Simulation summary

CdZnO2 (P3m1), neutral Cd vacancy (site 3 of 3), 36-atom cell
functional: DFT-PBEsol
remark: doubtful: the moment doesn't fit the electron count, so bands are partly filled on this k-mesh
total spin moment m_s of the cell: 1.737 Bohr magnetons
largest on-site spin moment: 0.351 Bohr magnetons